Simulation summary

## dehydrated surface of amorphous SiO2 bearing strained, exposed Si centers and 1.4 free OH groups per square nanometer, reaction Ru(tmm)(CO)3 → Ru(tmm)(CO)2* + CO (Ru(tmm)(CO)3 = tricarbonyl(trimethylenemethane)ruthenium), A = 1.45 nm², P = 10 Pa
transition-state theory on HSE06-D3(BJ)//r2SCAN+rVV10 results
remark: r2SCAN+rVV10 missed its lab check on sticking probabilities; a lower path may exist; one patch of a glass that a learned potential made; the slab has a lower form; with estimated vibrations
log10 of the net rate per site in s⁻¹, ignoring competing reactions (150 °C): -15.2
log10 of the net rate per site in s⁻¹, ignoring competing reactions (250 °C): -12.5
log10 of the net rate per site in s⁻¹, ignoring competing reactions (350 °C): -10.6
log10 of the net rate per site in s⁻¹, ignoring competing reactions (450 °C): -9.3